Crystal, Symmetry, System, Method, Result
Mg2Ga2S2Se3, P-3m1, -, optPBE-vdW, elastic constant C13 11.20 GPa; elastic constant C33 43.47 GPa; elastic constant C44 7.93 GPa; Poisson's ratio (Hill average) 0.283
Ba2PtO2F2, I4/mmm, -1.2% isotropic strain within the (110) plane, LDA, density of states within about 0.2 eV of the Fermi level 0.466 states/eV per atom